| compound | theory | remark | result |
|---|---|---|---|
| TaS2 (0001) [P6_3/mmc] contact to Mg4Nb2O9 (0001) [P-3c1] | r²SCAN+rVV10 with HSE06 band edges | this method failed a lab check: a barrier's change between two metals on one substrate | electron barrier 4.39 eV; hole barrier 0.860 eV |
| RhGe/SiGe (100) stack | r²SCAN with HSE06 band edges | - | electron barrier 0.734 eV; hole barrier 0.300 eV |
| Nb2GaC (0001) [P6_3/mmc] contact to Sr3P2O8 (0001) [R-3m] | r²SCAN+rVV10 with HSE06 band edges | this method failed a lab check: a barrier's change between two metals on one substrate | electron barrier 4.49 eV; hole barrier 3.04 eV |
| Al3Sc(111) on BeO(10−10) (wurtzite structure) | r²SCAN+rVV10 with HSE06 band edges | - | electron barrier 4.70 eV |
| ZrSi2 (021) [Cmcm] contact to Ba2Bi2O5 (10-1) [P2_1/c] | r²SCAN+rVV10 with HSE06 band edges | this method failed a lab check: a barrier's change between two metals on one substrate | electron barrier 0.750 eV; hole barrier 1.98 eV |
| NbP (101) [I4_1md] contact to K2SnCl6 (111) [Fm-3m], lattice match 3 | r²SCAN+rVV10 with HSE06 band edges | this method failed a lab check: a barrier's change between two metals on one substrate | electron barrier 0.433 eV; hole barrier 3.26 eV |
| monolayer PdS2 on TiS2 | r²SCAN+rVV10 with HSE06 band edges | this method failed a lab check: a barrier's change between two contacts, against spectra | electron barrier 1.57 eV; hole barrier 0.670 eV |
| Ru/InGaP2 (110) stack | r²SCAN with HSE06 band edges | this method failed a lab check: a barrier's change between two contacts on one III–V crystal; this method failed a lab check: a barrier's change between two nitrides or other such compounds on Si or Ge | electron barrier 0.508 eV; hole barrier 1.23 eV |
| Ta (110) [Im-3m] contact to LaGaO3 (001) [Pnma], lattice match 2 | r²SCAN+rVV10 with HSE06 band edges | this method failed a lab check: a barrier's change between two metals on one substrate | electron barrier 1.38 eV; hole barrier 4.12 eV |
| P21/m TaSe3(10-1) on Pnma LaAsTe(100) | r²SCAN+rVV10 with HSE06 band edges | this method failed a lab check: a barrier's change between two metals on one substrate | electron barrier 0.448 eV |
| Pm-3m MgPd(110) on F-43m CdTe(110) | r²SCAN+rVV10 with HSE06 band edges | this method failed a lab check: a barrier's change between two metals on one substrate | electron barrier 0.294 eV; hole barrier 0.997 eV |
| IrSi (011) [Pnma] contact to Ca2Ga2O5 (010) [Ima2] | r²SCAN+rVV10 with HSE06 band edges | this method failed a lab check: a barrier's change between two metals on one substrate | electron barrier 0.671 eV; hole barrier 3.33 eV |